Computed values

[DFT-PBEsol] ordered Mg₀.₅Zn₁.₅LaIn₂ in C222, Ge substituting for In (site 2 of 3), 1 out of 12: energy of substitution = 0.11 eV
[DFT (r2SCAN)] Zr4RuRh in P4/mmm, (110) surface, 4.6 Å film: electron work function = 3.82 eV
[DFT-PBEsol] Nb₃Hf₂C₅ in C2/m, Ta substituting for Nb (site 1 of 2), 1 out of 9: energy of substitution = -0.20 eV
[r²SCAN+SOC] Al₂Cu₃Au₂(001) surface in C2/m, t_film = 6.3 Å (remark: doubtful: it includes the strain energy of another functional's geometry): surface energy = 1.25 J m-2
[DFT (r2SCAN)] BiCdTl₃ in P2₁/m: volume per atom = 29.3 A^3/atom
[PET-OMat-S (machine-learned potential)] NiFeHfSi₂ in I4̄m2: bulk elastic modulus = 188 GPa
[HSE06+D3(BJ)] SnHgSe2 in R3m, sheet, 1 layer: theoretical minimum direct band gap = 0.886 eV
[r²SCAN+rVV10] V6WMo in Amm2: N(E) within ~0.4 eV of E_F = 1.233 states/eV per atom
[hybrid DFT (HSE06)] TlKS in P2₁/m, neutral Tl-on-K antisite defect, 36-atom supercell: mean radial shift ⟨Δr⟩ of the defect's first neighbours (negative if inward) = -0.005 Å, max. displacement of host atoms = 0.101 Å
[HSE06+D3(BJ)] NbTeBr₃ in P2/c, Se substituting for Te, 1 out of 8: theoretical largest eigenvalue gap in the neighborhood of the Fermi level = 1.519 eV, theoretical ε(lowest unoccupied) − ε(highest occupied) = 1.519 eV
[CAM-B3LYP] KNaLaNbO5 in P4/nmm, Ge substituting for Nb, 1 in 4: theoretical largest eigenvalue gap in the neighborhood of the Fermi level = 3.928 eV, theoretical ε(lowest unoccupied) − ε(highest occupied) = 3.820 eV, cell spin magnetic moment = 1 μ_B, maximum local spin moment = 0.243 μ_B
[DFT (r2SCAN)] Sr₂TeBr₂ in P3̄m1: volume per atom = 36.9 A^3/atom
[optB88-vdW] MgCO3 in P321, neutral Mg vacancy (site 1 of 2), 45-atom cell: theoretical largest eigenvalue gap in the neighborhood of the Fermi level = 4.872 eV, theoretical ε(lowest unoccupied) − ε(highest occupied) = 0.000 eV
[hybrid DFT (HSE06)] Cs₂GeCl₅Br(100) surface in I4mm, t_film = 3.7 Å: EA = 3.67 eV
[hybrid DFT (HSE06)] Nb₈Ta₃(001) surface in C2/m, t_film = 6.2 Å (remark: doubtful: it includes the strain energy of another functional's geometry): surface energy = 2.75 J m-2
[DFT (r2SCAN)] Ga₃NiPt₄Y₂ in C222, Au substituting for Pt (site 2 of 3), 1 out of 12: N(E) within ~0.4 eV of E_F = 0.525 states/eV per atom
[r²SCAN+D3(BJ)] WMoS3Te in R3m, neutral Te vacancy, 54-atom cell, from the pure elements: E_form = 1.19 eV
[SOGGA11] Ni₅Pt₂Mn in Pmmm, Ag substituting for Ni (site 2 of 4), 1 out of 20: N(E) within ~0.4 eV of E_F = 1.476 states/eV per atom, spin polarization P close to the Fermi level = -9.36 %, cell spin magnetic moment = 22.95 μ_B, maximum local spin moment = 3.001 μ_B
[DFT (LDA)] Mn₂WTa₃(110) surface in P4/mmm, t_film = 8.7 Å (remark: doubtful: it includes the strain energy of another functional's geometry): surface energy = 3.38 J m-2
[DFT (r2SCAN)] Co₂RhHf₃ in P4/mmm: heat of formation = -0.58 eV per atom
[DFT-PBEsol] HgSbP(112̄0) surface in P3m1, t_film = 3.8 Å: surface energy = 0.29 J m-2
[MACE-MPA-0 (machine-learned potential)] In₃AlMo₂Sc in Fmm2: heat of formation = -0.01 eV per atom
[hybrid DFT (HSE06)] USiSe in I4/mmm: N(E) within ~0.2 eV of E_F = 0.190 states/eV per atom, spin polarization P close to the Fermi level = 22.97 %, maximum local spin moment = 1.868 μ_B
[AM05] bcc Fe: N(E) within ~0.4 eV of E_F = 0.949 states/eV per atom, spin polarization P close to the Fermi level = 35.06 %, maximum local spin moment = 2.106 μ_B [lab value: ordered moment 2.22 μB (bcc, for Fe, polarised neutron diffraction)]